beta-Si3N4, lead-for-silicon substitution (PbSi), charge -1, spin 1/2, about Cs symmetry, nucleus: Si with 4 N at 1.66 to 1.76 Å, 3.22 Å from the atom with the most spin, mean of 2 alike by r2SCAN on HSE06 geometries (remark: this charge is never the stable one; the isotropic part lacks core polarization) => isotropic ²⁹Si hyperfine coupling a 4.21 MHz, axial ²⁹Si hyperfine coupling b (A∥ = a + 2b) -1.19 MHz
c-Si, interstitial cobalt atom (Co_{i}), charge 0, spin 1/2, about D3d symmetry, nucleus: Si with 1 Co at 2.33 Å and 4 Si at 2.33 to 2.43 Å, 2.33 Å from the atom with the most spin, mean of 6 alike by r2SCAN on HSE06 geometries (remark: not HSE06's ground state; the isotropic part lacks core polarization) => isotropic ²⁹Si hyperfine coupling a 11.3 MHz, axial ²⁹Si hyperfine coupling b (A∥ = a + 2b) -0.54 MHz
hafnon (HfSiO4), cobalt-for-hafnium substitution (CoHf), charge -3, spin 1, about C2v symmetry, nucleus: Si with 4 O at 1.60 to 1.64 Å, 3.48 Å from the atom with the most spin, mean of 2 alike by HSE (remark: the isotropic part lacks core polarization) => isotropic ²⁹Si hyperfine coupling a -1.63 MHz, axial ²⁹Si hyperfine coupling b (A∥ = a + 2b) -0.39 MHz
4H-SiC, vanadium-for-silicon substitution, 4H polytype, charge -1, spin 1, on the quasi-cubic site of Si, about C3v symmetry, nucleus: Si with 4 C at 1.85 to 1.91 Å, 3.14 Å from the atom with the most spin, mean of 3 alike by HSE (remark: the isotropic part lacks core polarization) => isotropic ²⁹Si hyperfine coupling a -14.1 MHz, axial ²⁹Si hyperfine coupling b (A∥ = a + 2b) -0.85 MHz
zinc-blende SiGe, chromium-for-silicon substitution (CrSi), an ordered alloy, charge -1, spin 3/2, about C3v symmetry, nucleus: Si with 4 Ge at 2.40 to 2.41 Å, 3.91 Å from the atom with the most spin, mean of 6 alike by r2SCAN on HSE06 geometries (remark: may be spin-contaminated; the isotropic part lacks core polarization) => isotropic ²⁹Si hyperfine coupling a -5.63 MHz, axial ²⁹Si hyperfine coupling b (A∥ = a + 2b) 0.21 MHz
α-quartz SiO2 [P3_221], germanium–magnesium complex (GeSi–MgSi), charge -1, spin 1/2, about C1 symmetry, nucleus: Si with 4 O at 1.61 to 1.63 Å, 3.76 Å from the atom with the most spin by DD-PBE0 on HSE06 geometries (remark: HSE06, which gave the structure, may spread the hole too far; the isotropic part lacks core polarization) => isotropic ²⁹Si hyperfine coupling a 13.6 MHz, axial ²⁹Si hyperfine coupling b (A∥ = a + 2b) -1.38 MHz
tetragonal ZrSiO4 [I4_1/amd], lanthanum–hydrogen complex (La_{Zr}–H_{i}), charge +1, spin 1/2, about C1 symmetry, nucleus: Si with 4 O at 1.61 to 1.67 Å, 2.99 Å from the atom with the most spin by HSE (remark: this charge is never the stable one; the isotropic part lacks core polarization) => isotropic ²⁹Si hyperfine coupling a 14.6 MHz, axial ²⁹Si hyperfine coupling b (A∥ = a + 2b) -0.61 MHz